{"compound": "SiSO", "space_group": "I2₁2₁2₁, no. 24", "method": "r²SCAN+D3(BJ)-ATM", "remark": "doubtful: the cell and its end members may not have kept one structure", "energy of mixing ΔE_mix (reference states: SiS₂ and SiO₂, both in space group I-42d) [meV per atom]": 97.47}